{"formula": "LiCuClBr(11-20) surface", "sg": "P3m1", "case": "5.8 Å thick film", "xc": "GGA-PBEsol", "surface energy [J/m²]": 0.08}
{"formula": "C54 titanium digermanide(1 0 0) surface", "sg": "Fddd", "case": "6.2 Å thick film", "xc": "rev-vdW-DF2", "remark": "doubtful: it includes the strain energy of another functional's geometry", "surface energy [J/m²]": 1.78}
{"formula": "TiPtNiAl3", "sg": "Amm2", "case": "(010) surface, 7.8 Å film", "xc": "EAM (force field)", "surface energy [J/m²]": 1.38}
{"formula": "Pb2SSe(0 1 0) surface", "sg": "C2/m", "case": "10.5 Å thick film", "xc": "PET-OMAD-S (machine-learned potential)", "surface energy [J/m²]": 0.52}
{"formula": "HT-clinoenstatite magnesium metasilicate(0 0 1) surface", "case": "9.9 Å thick film", "xc": "rigid-ion Morse (force field)", "surface energy [J/m²]": 1.55}
{"formula": "silicon(IV) oxide(1 1 0) surface", "sg": "I-4", "case": "18.8 Å thick film", "xc": "SevenNet-l3i5 (machine-learned potential)", "surface energy [J/m²]": 1.60, "lab value": "SiO2 (amorphous): mean surface energy = 0.27 J/m² (surface enthalpy)"}
{"formula": "cesium hexaiodozirconate(1 1 1) surface", "sg": "Fm-3m", "case": "20.0 Å thick film", "xc": "LDA", "remark": "doubtful: it includes the strain energy of another functional's geometry", "surface energy [J/m²]": 0.10}
{"formula": "2H-metallic silver(0001) surface", "case": "14.4 Å thick film", "xc": "SevenNet-0 (machine-learned potential)", "surface energy [J/m²]": 0.72, "lab value": "Ag (Fm-3m): mean surface energy = 1.14 J/m² (crystal-vapor)"}
{"formula": "TaGe2Sb(11-20) surface", "sg": "R3m", "case": "3.7 Å thick film", "xc": "GGA-PBEsol", "surface energy [J/m²]": 0.91}
{"formula": "Li2AgF6(1 0 0) surface", "sg": "P42/mnm", "case": "7.1 Å thick film", "xc": "GGA-PBEsol", "surface energy [J/m²]": 0.35}
{"formula": "hafnium(III) nitride(10-10) surface", "sg": "P63/mmc", "case": "10.9 Å thick film", "xc": "LDA", "remark": "doubtful: it includes the strain energy of another functional's geometry", "surface energy [J/m²]": 2.61}
{"formula": "B2 MgAu(1 1 0) surface", "case": "18.7 Å thick film", "xc": "GGA-PBEsol", "remark": "doubtful: it includes the strain energy of another functional's geometry", "surface energy [J/m²]": 0.97}
{"formula": "Pb2SnSe2Te(0 1 0) surface", "sg": "Imm2", "case": "6.2 Å thick film", "xc": "GGA-PBEsol", "surface energy [J/m²]": 0.16}
{"formula": "TaSi2C2Sn(11-20) surface", "sg": "P3m1", "case": "4.7 Å thick film", "xc": "PET-OMat-S (machine-learned potential)", "surface energy [J/m²]": 1.68}
{"formula": "Au2Ag(0 1 0) surface", "sg": "Immm", "case": "8.2 Å thick film", "xc": "GGA-PBEsol", "surface energy [J/m²]": 1.17}
{"formula": "KSn2AsBr2(11-20) surface", "sg": "P-6m2", "case": "4.2 Å thick film", "xc": "PET-OMAD-S (machine-learned potential)", "surface energy [J/m²]": 0.23}
{"formula": "CdZnS2(11-20) surface", "sg": "P3m1", "case": "3.9 Å thick film", "xc": "PET-OMAD-S (machine-learned potential)", "surface energy [J/m²]": 0.33}
{"formula": "In4GaAs2Sb3(0 1 0) surface", "sg": "Cm", "case": "4.4 Å thick film", "xc": "r²SCAN", "surface energy [J/m²]": 0.38}
{"formula": "Zr6CN5", "sg": "C2/m", "case": "(100) surface, 4.9 Å film", "xc": "SevenNet-0 (machine-learned potential)", "surface energy [J/m²]": 2.29}
{"formula": "IrPdGe(1 0 0) surface", "sg": "P4/nmm", "case": "3.8 Å thick film", "xc": "RPBE", "remark": "doubtful: it includes the strain energy of another functional's geometry", "surface energy [J/m²]": 1.36}
{"formula": "hafnium(IV) silicate(1 1 0) surface", "sg": "F-43m", "case": "11.7 Å thick film", "xc": "r²SCAN", "remark": "doubtful: it includes the strain energy of another functional's geometry", "surface energy [J/m²]": 1.66}
{"formula": "Si5C2Ge3(1 0 0) surface", "sg": "Imm2", "case": "5.2 Å thick film", "xc": "GGA-PBEsol", "surface energy [J/m²]": 1.12}
{"formula": "SnCSi6(11-20) surface", "sg": "R3m", "case": "7.5 Å thick film", "xc": "r2SCAN+rVV10", "remark": "doubtful: it includes the strain energy of another functional's geometry", "surface energy [J/m²]": 1.16}
{"formula": "InAlSb2(11-20) surface", "sg": "R3m", "case": "6.7 Å thick film", "xc": "MACE-MPA-0 (machine-learned potential)", "surface energy [J/m²]": 0.42}